formula; case; method; remark; shortest bond length Hf-O [Å]; longest bond length Hf-O [Å]; bond length Hf-O (to the adsorbate) [Å]
bare (001) surface of monoclinic HfO2; "surface Hf atom (bonded to 6 O, and to O of the adsorbate; 1.2 Å below the adsorbate-free surface's top heavy atom) beside intact adsorbed CO2, surface coverage 0.95 nm⁻²"; r²SCAN+rVV10; the surface is metastable, as it has a lower form; 1.99; 2.30; 2.28